DFT results

When a phosphorus-for-boron substitution (P(B)) in hexagonal niobium diboride (site fraction 1/16) is calculated with r²SCAN, the lattice parameter along the a axis is 3.130 Å, the length of lattice vector c is 3.377 Å, the average nearest-neighbor distance at the 3-coordinate dopant site is 1.926 Å and the ΔV/V (per-atom volumes) is 3.469 %.

When Pd₄Pt₄In intermetallic [I4/mmm] is calculated with vdW-DF-C09 (remark: doubtful: it includes the strain energy of another functional's geometry), the E_mix (ref. Pt₈In and Pd₈In, both I4/mmm) is -27.03 meV per atom.

We ran optB88-vdW on CsMnInCl₆ (cesium manganese indium chloride) [P312] (remark: doubtful: it includes the strain energy of another functional's geometry) and found that its E_form is -1.63 eV/atom.

When Au substituting for Si in CdI2-type SiS2 [P-3m1] (1 in 9) is calculated with PBEsol+D3, the calculated widest DOS gap near the Fermi level E_F is 0.666 eV and the calculated gap between the highest occupied and lowest unoccupied levels is 0.000 eV.

We ran B3PW91 on a neutral arsenic-on-cobalt antisite defect (As(Co)) in YHfCoAs₂ (yttrium hafnium cobalt arsenide) [P6₃mc] (periodic cell with 30 atoms) (remark: doubtful: the moment doesn't fit the electron count, so bands are partly filled on this k-mesh) and found that its total spin moment per cell is 1 Bohr magnetons and its largest local spin magnetic moment μ_spin is 0.807 Bohr magnetons.

When MgAg₃Zn₃ intermetallic [P6₃/m] is calculated with LDA (remark: doubtful: it includes the strain energy of another functional's geometry), the E_form is -0.11 eV/atom.

When NbAl2Co [Fmmm] is calculated with r²SCAN, the net magnetization is 0.90 Bohr magnetons per atom.

When K2NiF4-type Ca2SiO4 [I4/mmm] is calculated with HSE06, the calculated lowest direct bandgap is 6.952 eV.

When a neutral Ti interstitial in ZrTi3O8 [P-4m2] (48-atom cell) is calculated with PBEsol (remark: doubtful: the moment doesn't fit the electron count, so bands are partly filled on this k-mesh), the total spin moment per cell is 0.910 Bohr magnetons and the largest local spin magnetic moment μ_spin is 0.105 Bohr magnetons.

We ran r²SCAN on Na₄Li₄HfSnO₈ [P1̄] and found that its electron effective mass m* is 0.48 m0.

When a sulfur-for-oxygen substitution (S(O)) (next to 1 Se and 2 V) in H₂VSeO₅ [P1̄] (site fraction 1/20) is calculated with rVV10, the average nearest-neighbor distance at the 3-coordinate dopant site is 2.350 Å and the ΔV/V (per-atom volumes) is 6.818 %.

When a 2D sheet of HfNbSn₂S₈ (hafnium niobium tin sulfide) [Pm] (1L nanosheet) is calculated with MS-PBEl, the N(E) within ~0.2 eV of E_F is 0.346 states/eV per atom.